First-principles data

| Formula | System | Functional | Remark | Ea from the adsorbed state [eV] | Transition-state energy relative to the separated reactants [eV] | Reverse barrier height Eb,rev [eV] |
|---|---|---|---|---|---|---|
| clean Si(111)-2×2 adatom surface | reaction Al(CH3)3(g) → Al(CH3)2* + CH3* (dissociative adsorption; Al(CH3)2 goes to the Si rest atom and CH3 to the Si adatom) at an adatom and the nearest rest atom (bare Si and bare Si), 1.54 nm² cell | r²SCAN+rVV10 | this method missed its lab check on barriers | 0.20 | -0.95 | 1.37 |